| Crystal | Space group | System | Theory | Lowering of the step energy by relaxation (per period) [meV] | Number of missing neighbours per period (within 3.20 Å, beyond the terraces') | Step period [Å] | Step height [Å] |
|---|---|---|---|---|---|---|---|
| rhodium metal | Fm-3m | ledge along [1-12] on the (110)-oriented surface, non-reconstructed (13 11 -1) vicinal slab, 1 ML step height, 13.1 Å terrace width | DFT (PBEsol) | 23 | 1 | 4.62 | 1.33 |